Relaxed structures from a DFT study of Ga on Hf's site near the interface of amorphous HfO2 on amorphous InGa3Zn2O8

They can include metastable forms and reference structures, such as a clean host or a free molecule. Learned potentials proposed many of the starting structures, and made any amorphous part.

A periodic cell (Ga31Hf39In10O160Zn20, charge +1), relaxed in r2SCAN:
260
Lattice="11 0 0 0 11 0 0 0 25.96" pbc="T T T"
O 6.273 8.418 0.015
Ga 0.862 4.875 0.191
O 0.624 1.35 0.416
Ga 1.798 9.39 0.566
O 4.275 0.002 0.679
O 4.504 5.757 0.743
O 0.454 8.143 0.878
O 3.426 8.474 0.918
Zn 4.75 1.906 0.99
O 10.259 5.875 0.955
In 9.746 2.447 1.127
O 7.684 9.979 1.314
Zn 7.266 0.86 1.719
O 1.819 5.54 1.678
O 7.17 5.884 1.704
Zn 7.07 7.988 1.772
In 9.8 9.813 1.824
O 1.068 10.399 1.968
Zn 5.701 4.585 2.058
Ga 4.496 9.789 2.103
Ga 1.411 1.317 2.156
O 3.16 2.052 2.199
O 6.215 2.628 2.155
Ga 0.508 6.801 2.28
O 0.587 3.056 2.416
O 8.973 7.806 2.35
O 9.328 0.851 2.483
Ga 8.883 5.629 2.534
In 3.471 6.779 2.464
O 8.883 3.742 2.565
Zn 2.616 3.866 2.707
O 5.235 8.096 2.856
O 5.788 0.076 2.99
O 1.721 7.872 3.165
O 4.241 4.907 3.376
O 3.366 10.182 3.511
Zn 7.543 2.883 3.64
O 10.578 5.83 3.566
Zn 4.069 1.035 3.714
Ga 1.519 9.68 3.741
Ga 0.155 4.1 3.913
O 10.305 9.638 3.985
O 1.173 0.777 4.083
O 8.163 6.049 4.301
In 10.083 0.799 4.509
In 9.041 7.957 4.504
Ga 6.745 10.662 4.49
O 1.893 4.305 4.577
Ga 5.444 7.883 4.714
O 7.088 8.896 4.715
O 8.021 0.984 4.948
O 3.486 6.915 4.868
O 10.222 2.981 5.039
O 6.618 3.543 5.143
Ga 3.477 5.062 5.165
O 3.686 1.999 5.273
Ga 7.213 5.19 5.575
O 1.621 9.341 5.599
O 5.887 6.435 5.723
O 5.868 0.264 5.994
In 1.903 1.271 6.02
Ga 2.754 8.037 6.111
Zn 5.062 2.906 6.198
O 4.568 8.704 6.348
O 9.726 7.908 6.465
O 10.807 0.341 6.557
Zn 0.003 9.328 6.666
Ga 7.47 1.135 6.775
Ga 10.415 3.4 6.812
O 4.073 4.538 6.844
Ga 4.728 10.394 7.111
O 1.043 2.674 7.313
O 7.926 5.185 7.303
O 10.514 5.152 7.286
O 3.026 0.045 7.396
Zn 5.634 7.237 7.414
O 6.306 2.322 7.61
O 9.074 2.314 7.597
Ga 9.111 6.615 7.624
O 2.017 7.434 7.683
O 8.306 10.766 7.791
Ga 9.938 0.613 8.224
Zn 0.92 5.881 8.245
O 7.393 7.647 8.222
O 5.764 10.407 8.627
In 7.682 3.608 8.729
O 0.365 9.841 8.652
Ga 4.191 4.675 8.773
Ga 7.441 9.418 8.838
O 4.534 6.674 8.894
Ga 2.173 10.357 8.885
Zn 1.749 2.659 9.017
O 3.771 2.854 9.125
Zn 5.487 1.533 9.189
O 10.181 6.903 9.217
Ga 2.832 7.402 9.412
O 3.444 9.189 9.532
O 5.98 4.621 9.56
O 2.36 5.464 9.555
O 1.948 0.784 9.978
Ga 10.701 8.697 10.003
O 9.933 1.011 10.06
O 7.167 2.035 10.136
O 8.922 9.36 10.118
In 6.344 6.619 10.156
O 8.806 4.159 10.509
O 6.404 8.803 10.468
O 1.337 7.851 10.57
Ga 4.862 9.881 10.606
Ga 9.546 5.859 10.69
O 4.832 0.702 10.758
O 1.162 3.158 10.765
Ga 8.318 0.885 11.002
Zn 0.519 0.457 11.183
In 3.332 2.055 11.165
O 8.156 6.88 11.191
Ga 1.855 4.863 11.38
Zn 7.29 3.425 11.708
O 3.541 4.08 11.652
O 10.982 5.322 11.661
Ga 7.931 8.813 11.668
O 0.063 9.605 11.822
O 5.199 6.582 11.897
In 10.354 3.081 12.065
O 7.618 10.666 12.193
O 4.484 9.361 12.338
O 8.459 2.015 12.511
Ga 1.142 8.063 12.467
Ga 4.819 4.963 12.568
O 2.083 6.342 12.772
O 2.977 1.043 12.926
O 0.151 1.266 12.921
O 6.058 3.728 13.086
Zn 5.668 8.035 13.115
O 1.238 3.74 13.342
O 10.591 7.425 13.383
O 7.567 8.245 13.371
Zn 10.378 10.421 13.448
Zn 3.457 10.26 13.593
O 9.601 4.228 13.718
Hf 0.187 5.507 13.841
O 2.143 8.644 14.002
Hf 7.416 0.785 14.099
Hf 1.807 2.053 14.16
O 4.263 5.239 14.335
Zn 9.014 7.579 14.5
Hf 3.134 6.88 14.636
O 8.884 10.65 14.701
O 4.896 7.871 14.871
O 5.754 1.79 15.023
O 0.334 10.499 15.121
Hf 5.299 3.733 15.234
O 6.214 10.396 15.231
O 8.562 2.099 15.307
O 1.615 5.667 15.293
O 3.111 10.808 15.409
O 3.181 2.918 15.452
O 7.035 4.864 15.608
O 10.027 5.882 15.586
Hf 8.885 4.125 15.686
O 0.722 1.888 15.846
Hf 9.992 0.793 16.087
O 8.049 7.755 16.122
Hf 1.584 9.402 16.143
Hf 6.209 8.609 16.297
Hf 4.789 0.467 16.383
O 2.677 7.61 16.557
O 10.987 8.049 16.744
O 0.012 4.01 16.972
Hf 0.644 6.121 17.018
Hf 1.93 2.977 17.181
O 5.37 3.814 17.231
O 4.724 9.605 17.359
O 5.459 7.078 17.528
O 9.922 10.35 17.526
O 8.459 4.256 17.669
O 3.56 1.677 17.796
Hf 6.79 5.504 17.842
Hf 9.115 8.407 17.775
O 9.623 1.822 17.852
O 2.13 10.075 17.886
O 6.06 0.881 17.962
O 2.186 4.843 17.995
O 7.334 9.392 17.955
Hf 3.661 8.072 18.362
O 1.134 1.833 18.664
O 8.208 6.757 18.709
Hf 10.087 3.627 18.833
O 10.768 5.742 18.871
Hf 5.307 2.661 18.962
O 1.693 7.524 19.028
Hf 10.099 0.43 19.244
Ga 6.684 10.644 19.198
Hf 2.665 0.504 19.357
O 6.052 4.775 19.52
O 3.852 6.426 19.634
O 10.124 8.364 19.564
O 6.991 2.278 19.93
Hf 1.785 5.604 19.898
O 3.43 9.422 20.001
O 4.513 1.051 20.135
O 0.79 10.725 20.145
O 8.406 10.776 20.067
O 8.891 4.511 20.229
O 0.729 3.927 20.346
O 4.104 3.479 20.434
Hf 9.45 6.462 20.441
O 9.877 2.078 20.453
Hf 0.921 8.74 20.513
O 6.188 9.776 20.824
O 2.295 1.569 21.229
Hf 4.749 5.328 21.179
O 0.394 6.763 21.295
Hf 7.673 3.357 21.377
O 8.107 7.7 21.362
Hf 0.53 2.335 21.562
O 2.693 5.653 21.73
Hf 4.435 9.094 21.802
Hf 8.12 9.657 21.798
O 10.268 9.498 21.937
Hf 4.175 2.015 22.006
O 6.613 4.953 22.038
O 5.301 7.22 21.982
O 2.304 8.463 22.088
O 9.083 5.651 22.489
O 4.277 10.975 22.548
O 6.196 2.236 22.586
O 4.204 4.019 22.911
O 8.744 2.77 23.012
Hf 7.214 6.72 22.952
Hf 1.637 6.814 23.072
O 0.499 3.511 23.169
O 0.391 0.971 23.273
O 7.098 8.784 23.441
O 8.66 10.771 23.491
Hf 10.658 10.18 23.751
Hf 9.675 4.366 23.895
O 0.352 8.238 23.98
O 4.249 8.929 24.011
O 3.164 1.718 24.056
Hf 7.083 2.241 24.442
O 3.078 6.378 24.425
O 0.302 5.822 24.519
O 5.772 6.008 24.474
Hf 3.92 10.865 24.565
O 6.07 0.344 24.729
Hf 1.272 2.183 24.694
O 8.437 6.723 24.738
Hf 4.123 4.513 24.813
O 1.905 10.324 24.965
O 8.014 3.992 25.063
Hf 7.484 9.969 25.12
O 5.407 3.047 25.44
Hf 10.188 7.384 25.396
Hf 4.604 7.49 25.353
O 2.326 3.84 25.5
O 9.591 9.451 25.505
O 10.672 3.516 25.566
Zn 7.201 5.554 25.795
O 8.198 1.317 25.935

A periodic cell (Ga31Hf39In10O160Zn20, charge -1), relaxed in r2SCAN:
260
Lattice="11 0 0 0 11 0 0 0 25.96" pbc="T T T"
O 6.226 8.462 0.011
Ga 0.857 4.895 0.158
O 0.628 1.37 0.406
Ga 1.784 9.411 0.552
O 4.259 0.019 0.673
O 4.489 5.788 0.754
O 10.25 5.89 0.929
O 0.448 8.157 0.857
O 3.406 8.494 0.92
Zn 4.756 1.918 0.973
In 9.745 2.469 1.105
O 7.701 9.992 1.3
Zn 7.281 0.881 1.693
O 1.801 5.554 1.66
O 7.16 5.895 1.692
Zn 7.057 8.011 1.762
In 9.784 9.831 1.812
Zn 5.68 4.605 2.03
O 1.053 10.413 1.96
Ga 1.406 1.329 2.146
O 6.202 2.651 2.14
Ga 4.485 9.802 2.093
O 3.155 2.064 2.186
Ga 0.485 6.817 2.257
O 8.988 7.807 2.349
O 0.584 3.065 2.404
O 9.338 0.881 2.475
Ga 8.871 5.657 2.517
In 3.452 6.79 2.46
O 8.896 3.767 2.554
Zn 2.599 3.88 2.685
O 5.217 8.107 2.856
O 5.773 0.084 2.974
O 1.698 7.88 3.158
O 4.222 4.911 3.367
O 3.349 10.195 3.501
Zn 7.527 2.925 3.6
O 10.57 5.842 3.552
Zn 4.065 1.049 3.7
Ga 1.505 9.69 3.733
Ga 0.133 4.11 3.891
O 10.3 9.659 3.981
O 1.17 0.791 4.079
O 8.157 6.062 4.295
In 10.08 0.818 4.5
In 9.043 7.969 4.491
Ga 6.74 10.671 4.462
O 1.871 4.307 4.565
Ga 5.441 7.892 4.706
O 7.086 8.905 4.702
O 8.022 0.975 4.946
O 3.468 6.91 4.861
O 10.211 2.995 5.032
O 6.61 3.561 5.115
Ga 3.457 5.055 5.149
O 3.684 2.018 5.259
Ga 7.208 5.2 5.566
O 1.609 9.338 5.59
O 5.886 6.449 5.721
O 5.853 0.268 5.963
In 1.904 1.292 6.012
Ga 2.742 8.034 6.103
Zn 5.067 2.915 6.187
O 4.556 8.705 6.329
O 9.723 7.918 6.455
O 10.813 0.355 6.555
Zn 10.996 9.342 6.664
Ga 7.458 1.118 6.764
Ga 10.414 3.416 6.803
O 4.069 4.548 6.827
Ga 4.724 10.395 7.091
O 1.045 2.698 7.299
O 7.929 5.186 7.289
O 10.515 5.169 7.274
O 3.021 0.047 7.378
Zn 5.63 7.251 7.412
O 6.317 2.323 7.584
O 9.086 2.325 7.596
Ga 9.103 6.626 7.617
O 2.012 7.437 7.679
O 8.317 10.767 7.782
Ga 9.937 0.631 8.22
O 7.397 7.652 8.208
Zn 0.906 5.893 8.262
O 0.366 9.841 8.646
O 5.78 10.392 8.58
In 7.677 3.605 8.72
Ga 4.183 4.679 8.759
Ga 7.435 9.42 8.835
O 4.526 6.68 8.885
Ga 2.174 10.366 8.877
Zn 1.737 2.683 9.012
O 3.748 2.875 9.104
Zn 5.498 1.507 9.166
O 10.183 6.914 9.209
Ga 2.825 7.409 9.411
O 5.974 4.628 9.531
O 3.441 9.194 9.519
O 2.349 5.477 9.562
O 1.936 0.798 9.956
Ga 10.695 8.713 10.01
O 9.933 1.008 10.057
O 7.175 2.045 10.125
O 8.914 9.366 10.124
In 6.333 6.618 10.159
O 8.805 4.169 10.497
O 6.391 8.807 10.457
O 1.332 7.861 10.569
Ga 4.841 9.87 10.643
O 4.817 0.684 10.728
Ga 9.541 5.867 10.684
O 1.128 3.171 10.754
Ga 8.313 0.894 10.998
In 3.349 2.049 11.136
Zn 0.526 0.481 11.187
O 8.149 6.886 11.165
Ga 1.844 4.856 11.392
Zn 7.287 3.419 11.696
O 3.531 4.068 11.652
O 10.972 5.339 11.666
Ga 7.908 8.819 11.674
O 0.074 9.619 11.819
O 5.203 6.559 11.897
In 10.345 3.092 12.072
O 7.588 10.684 12.181
O 4.448 9.313 12.339
O 8.466 2.022 12.508
Ga 1.149 8.065 12.468
Ga 4.814 4.948 12.566
O 2.087 6.343 12.768
O 2.959 1.055 12.898
O 0.15 1.276 12.925
O 6.058 3.716 13.08
Zn 5.668 8.021 13.137
O 1.238 3.757 13.329
O 10.594 7.436 13.379
O 7.57 8.25 13.367
Zn 10.388 10.423 13.447
Zn 3.455 10.263 13.58
O 9.608 4.232 13.733
Hf 0.182 5.522 13.847
O 2.135 8.633 14.012
Hf 7.413 0.785 14.095
Hf 1.821 2.07 14.148
O 4.269 5.235 14.335
Zn 8.998 7.586 14.482
Hf 3.138 6.88 14.638
O 8.89 10.662 14.685
O 4.896 7.855 14.895
O 5.754 1.794 15.023
O 0.334 10.496 15.122
Hf 5.315 3.739 15.242
O 6.219 10.394 15.229
O 8.563 2.106 15.307
O 1.615 5.67 15.294
O 3.188 2.934 15.44
O 3.107 10.822 15.394
O 7.052 4.852 15.614
O 10.029 5.894 15.591
Hf 8.907 4.127 15.709
O 0.729 1.9 15.83
Hf 10 0.803 16.075
O 8.056 7.771 16.12
Hf 1.595 9.408 16.142
Hf 6.21 8.605 16.308
Hf 4.785 0.455 16.372
O 2.679 7.603 16.563
O 10.992 8.062 16.745
O 0.014 4.021 16.969
Hf 0.654 6.141 17.029
Hf 1.938 2.993 17.172
O 5.37 3.829 17.24
O 4.708 9.593 17.352
O 5.482 7.067 17.542
O 9.901 10.358 17.508
O 8.468 4.253 17.692
O 3.567 1.685 17.779
O 9.647 1.83 17.839
Hf 9.109 8.415 17.772
O 6.06 0.881 17.933
Hf 6.794 5.486 17.884
O 2.096 10.118 17.875
O 2.189 4.851 17.992
O 7.326 9.396 17.964
Hf 3.676 8.034 18.376
O 1.152 1.863 18.661
O 8.213 6.761 18.717
Hf 10.111 3.634 18.844
O 10.767 5.75 18.87
Hf 5.319 2.648 18.959
O 1.687 7.53 19.003
Hf 10.103 0.428 19.231
Ga 6.688 10.679 19.198
Hf 2.672 0.519 19.345
O 6.133 4.72 19.566
O 3.853 6.413 19.631
O 10.129 8.379 19.554
O 7 2.21 19.912
Hf 1.8 5.631 19.906
O 3.418 9.422 19.982
O 4.513 1.048 20.122
O 0.793 10.743 20.143
O 8.417 10.773 20.055
O 0.744 3.94 20.343
O 8.931 4.516 20.27
O 9.903 2.074 20.423
O 4.119 3.487 20.431
Hf 9.45 6.485 20.446
Hf 0.934 8.754 20.489
O 6.183 9.797 20.813
O 2.304 1.571 21.225
Hf 4.731 5.339 21.183
Hf 7.602 3.385 21.317
O 0.394 6.789 21.28
O 8.091 7.723 21.352
Hf 0.543 2.339 21.538
O 2.663 5.654 21.743
Hf 4.427 9.109 21.79
Hf 8.105 9.677 21.79
O 10.257 9.514 21.922
Hf 4.186 2.027 21.997
O 5.285 7.24 21.977
O 6.6 4.989 22.064
O 2.3 8.486 22.075
O 9.091 5.729 22.523
O 4.282 10.986 22.546
O 6.196 2.233 22.568
O 8.728 2.806 22.939
O 4.202 4.019 22.911
Hf 7.2 6.755 22.955
O 0.511 3.514 23.149
Hf 1.643 6.828 23.054
O 0.388 0.985 23.261
O 7.059 8.823 23.42
O 8.652 10.788 23.483
Hf 10.649 10.195 23.732
Hf 9.686 4.356 23.837
O 0.347 8.258 23.964
O 4.22 8.937 24.004
O 3.169 1.726 24.054
Hf 7.091 2.27 24.415
O 3.064 6.387 24.426
O 0.291 5.838 24.494
O 5.756 6.027 24.48
Hf 3.926 10.873 24.558
O 6.072 0.367 24.737
Hf 1.279 2.191 24.681
Hf 4.123 4.524 24.781
O 8.385 6.835 24.764
O 8.021 4.036 25.008
O 1.901 10.348 24.957
Hf 7.478 9.979 25.12
O 5.417 3.07 25.43
Hf 10.18 7.404 25.372
Hf 4.588 7.505 25.356
O 10.668 3.531 25.537
O 2.322 3.851 25.488
O 9.598 9.479 25.49
Zn 7.212 5.579 25.781
O 8.216 1.371 25.905

A periodic cell (Ga31Hf39In10O160Zn20, net moment 1 μB), relaxed in HSE06:
260
Lattice="11 0 0 0 11 0 0 0 25.96" pbc="T T T"
O 6.287 8.409 0.018
Ga 0.847 4.888 0.189
O 0.603 1.349 0.395
Ga 1.795 9.362 0.572
O 4.269 0.007 0.677
O 4.489 5.775 0.741
O 0.567 8.021 0.792
O 3.442 8.485 0.925
Zn 4.728 1.914 0.993
O 10.245 5.864 0.953
In 9.712 2.453 1.105
O 7.682 9.982 1.334
Zn 7.254 0.873 1.716
O 1.804 5.516 1.689
O 7.167 5.883 1.715
Zn 7.066 7.987 1.797
In 9.75 9.847 1.854
O 0.993 10.365 1.946
Ga 1.369 1.302 2.141
Zn 5.686 4.598 2.083
Ga 4.481 9.791 2.104
O 3.119 2.038 2.187
O 6.19 2.634 2.152
Ga 0.485 6.785 2.272
O 0.557 3.031 2.409
O 9.029 7.812 2.351
O 9.318 0.885 2.49
Ga 8.878 5.622 2.538
In 3.442 6.782 2.456
O 8.872 3.74 2.553
Zn 2.591 3.854 2.698
O 5.201 8.094 2.868
O 5.749 0.067 2.999
O 1.689 7.868 3.152
O 4.205 4.918 3.366
O 3.31 10.188 3.47
Zn 7.526 2.892 3.625
O 10.572 5.8 3.556
Zn 4.026 1.028 3.704
Ga 1.482 9.674 3.732
Ga 0.139 4.078 3.897
O 10.268 9.665 3.999
O 1.15 0.765 4.077
O 8.165 6.068 4.299
In 10.068 0.813 4.514
In 9.031 7.97 4.497
Ga 6.728 10.664 4.476
O 1.873 4.277 4.571
Ga 5.432 7.886 4.71
O 7.079 8.899 4.683
O 3.456 6.904 4.868
O 8.009 0.972 4.952
O 10.216 2.976 5.043
O 6.591 3.583 5.104
Ga 3.44 5.059 5.15
O 3.676 1.977 5.28
Ga 7.207 5.207 5.568
O 1.593 9.318 5.582
O 5.887 6.453 5.722
O 5.858 0.251 5.983
In 1.891 1.276 6.012
Ga 2.737 8.033 6.101
Zn 5.061 2.913 6.181
O 4.548 8.706 6.318
O 9.714 7.908 6.45
O 10.796 0.345 6.558
Zn 10.99 9.336 6.67
Ga 7.448 1.109 6.771
Ga 10.418 3.405 6.811
O 4.059 4.544 6.819
Ga 4.714 10.388 7.097
O 1.032 2.658 7.31
O 7.94 5.183 7.283
O 10.522 5.153 7.286
O 3.008 0.03 7.373
Zn 5.631 7.259 7.41
O 6.323 2.325 7.582
O 9.082 2.328 7.603
Ga 9.115 6.613 7.612
O 2.021 7.433 7.678
O 8.306 10.771 7.794
Ga 9.922 0.641 8.213
O 7.395 7.648 8.214
Zn 0.906 5.907 8.262
O 5.772 10.375 8.583
In 7.678 3.611 8.717
Ga 4.192 4.69 8.744
O 0.378 9.836 8.653
Ga 7.44 9.412 8.832
O 4.527 6.682 8.883
Ga 2.173 10.371 8.882
Zn 1.749 2.684 9.016
O 3.75 2.896 9.121
Zn 5.514 1.521 9.171
O 10.18 6.911 9.207
Ga 2.83 7.41 9.406
O 5.982 4.644 9.505
O 3.433 9.195 9.523
O 2.355 5.48 9.567
O 1.95 0.805 9.964
O 9.929 0.997 10.049
Ga 10.707 8.71 10.006
O 7.182 2.065 10.136
In 6.347 6.62 10.143
O 8.927 9.357 10.122
O 8.801 4.183 10.492
O 6.398 8.81 10.452
O 1.335 7.854 10.569
Ga 4.848 9.876 10.612
O 4.821 0.687 10.717
O 1.092 3.186 10.747
Ga 9.537 5.872 10.68
Ga 8.322 0.919 10.999
In 3.363 2.042 11.127
Zn 0.518 0.49 11.172
O 8.148 6.894 11.159
Ga 1.832 4.856 11.374
Zn 7.315 3.435 11.707
O 3.499 4.044 11.685
O 10.97 5.366 11.671
Ga 7.91 8.838 11.653
O 0.109 9.625 11.824
O 5.205 6.526 11.864
In 10.364 3.105 12.09
O 7.607 10.709 12.179
O 4.457 9.326 12.312
O 8.5 2.036 12.512
Ga 4.806 4.93 12.548
Ga 1.17 8.072 12.462
O 2.087 6.348 12.774
O 2.986 1.087 12.906
O 0.192 1.282 12.931
O 6.055 3.709 13.078
Zn 5.654 8.005 13.068
O 1.214 3.776 13.331
O 7.545 8.28 13.337
O 10.617 7.463 13.398
Zn 10.486 10.44 13.474
Zn 3.497 10.3 13.556
O 9.598 4.264 13.721
Hf 0.181 5.544 13.84
O 2.174 8.634 14.01
Hf 7.47 0.781 14.095
Hf 1.841 2.106 14.134
O 4.291 5.229 14.323
Zn 8.994 7.66 14.422
Hf 3.143 6.856 14.623
O 8.952 10.672 14.665
O 4.92 7.825 14.852
O 5.806 1.772 15.043
Hf 5.327 3.716 15.21
O 0.355 10.453 15.207
O 8.629 2.096 15.318
O 1.633 5.656 15.28
O 6.323 10.386 15.307
O 3.217 2.948 15.43
O 3.194 10.816 15.396
O 7.066 4.836 15.629
O 10.064 5.881 15.614
Hf 8.933 4.127 15.695
O 0.768 1.879 15.821
Hf 10.027 0.781 16.102
O 8.094 7.81 16.081
Hf 1.73 9.424 16.116
Hf 6.2 8.533 16.24
Hf 4.885 0.414 16.43
O 2.722 7.579 16.568
O 0.066 8.051 16.774
O 0.039 3.991 16.969
Hf 0.694 6.11 17.015
Hf 1.963 2.994 17.156
O 5.365 3.853 17.221
O 4.74 9.53 17.305
O 9.719 10.322 17.525
O 5.542 7.053 17.552
O 8.493 4.215 17.676
Hf 9.229 8.322 17.728
O 3.618 1.718 17.807
O 9.69 1.773 17.886
Hf 6.818 5.437 17.861
O 2.17 10.137 17.865
O 6.073 0.867 18.012
O 2.194 4.855 17.995
O 7.336 9.265 18.092
Hf 3.705 8.023 18.402
O 1.225 1.901 18.655
O 8.223 6.75 18.681
Hf 10.149 3.595 18.838
Hf 5.263 2.726 18.935
O 10.773 5.752 18.856
O 1.715 7.546 19.045
Hf 9.994 0.345 19.287
Hf 2.659 0.527 19.33
O 6.143 4.65 19.55
O 3.866 6.376 19.625
O 10.112 8.385 19.574
Ga 6.445 0.229 19.755
Hf 1.79 5.635 19.908
O 6.922 2.134 19.991
O 3.484 9.408 19.992
O 4.585 1.013 20.146
O 0.776 10.716 20.062
O 8.907 4.462 20.212
O 8.321 10.813 20.173
O 0.725 3.943 20.348
O 9.929 2.034 20.434
O 4.098 3.469 20.442
Hf 9.446 6.439 20.432
Hf 0.911 8.747 20.523
O 6.183 9.884 21.067
O 2.307 1.571 21.2
Hf 4.701 5.335 21.206
Hf 7.601 3.398 21.35
O 0.379 6.774 21.281
O 8.091 7.682 21.344
Hf 0.542 2.344 21.555
O 2.653 5.656 21.741
Hf 4.394 9.097 21.847
O 10.296 9.54 21.931
Hf 8.14 9.621 21.853
O 5.292 7.23 21.986
Hf 4.154 2.035 22.054
O 6.564 4.957 22.061
O 2.279 8.475 22.093
O 9.061 5.636 22.428
O 6.166 2.216 22.573
O 4.173 10.989 22.563
O 4.17 4.013 22.922
O 8.667 2.841 22.977
Hf 7.221 6.705 22.952
Hf 1.629 6.808 23.075
O 0.436 3.51 23.167
O 0.412 0.972 23.265
O 7.217 8.717 23.52
O 8.693 10.752 23.533
Hf 10.68 10.185 23.77
Hf 9.62 4.411 23.915
O 0.301 8.223 23.947
O 4.264 8.94 24.022
O 3.137 1.732 24.077
Hf 7.059 2.231 24.431
O 3.088 6.398 24.414
O 0.303 5.82 24.512
O 5.777 6.003 24.483
Hf 3.895 10.869 24.578
O 6.058 0.325 24.708
Hf 1.239 2.221 24.691
O 8.505 6.538 24.699
Hf 4.111 4.523 24.805
O 1.893 10.288 24.969
O 8.007 3.936 25.107
Hf 7.494 9.989 25.171
O 5.385 3.044 25.428
Hf 10.186 7.383 25.4
Hf 4.626 7.492 25.368
O 2.307 3.86 25.491
O 9.612 9.425 25.548
O 10.654 3.526 25.563
Zn 7.194 5.516 25.812
O 8.187 1.293 25.905
